DFT results

| compound | symmetry | system | functional | remark | result |
|---|---|---|---|---|---|
| CsNiF3 | R3m | - | r2SCAN | - | cell length a 6.136 Å; unit-cell parameter c 22.22 Å |
| O3 Te1 | P6₃22, no. 182 | Nb at the Te position, 1 in 12 | HSE06 | doubtful: it includes the strain energy of another functional's geometry | substitutional energy -4.66 eV |
| Rh | R-3m | - | r2SCAN+SOC | - | electronic DOS in a window of about ±0.2 eV centered on the Fermi energy 1.481 states/eV per atom; average Fermi velocity 4.016 10⁵ m/s |
| corundum-type Ti2O3 | R-3c | Al substituting for Ti, 1 in 16 | r2SCAN | - | substitutional energy 0.40 eV |
| (001)-oriented Br2 Cl2 Cs2 Pb1 surface | I4/mmm, no. 139 | 8.9 Å film | HISS+SOC | - | electron affinity 3.11 eV |
| Ag3 Al2 Cu1 | - | thin film exposing the (110) face, about 9 Å thick (on the ordered crystal's own axes), with Pt for the outermost Ag | HSE06 | doubtful | electronic DOS in a window of about ±0.2 eV centered on the Fermi energy 0.218 states/eV per atom |
| (112̄0)-oriented C1 Si7 Sn2 surface | R3m, no. 160 | 3.8 Å film | PBEsol | - | surface energy σ 1.02 J m-2 |
| (110)-oriented Ag2 Al8 Cu3 surface | Cmmm, no. 65 | 13.7 Å film | PBEsol | - | theoretical energy band gap 0.00 eV |